monoclinic ZrO2 (space group P21/c), Nb on Zr's site next to Sr on Zr's site, charge -2, spin 1/2, about C1 symmetry, nucleus: Zr with 7 O at 1.99 to 2.31 Å, 3.92 Å from the atom with the most spin by PBEsol on HSE06 geometries (remark: hardly checked against measurements for such a metal; the isotropic part lacks core polarization) → axial ⁹¹Zr hyperfine coupling b (A∥ = a + 2b) 1.47 MHz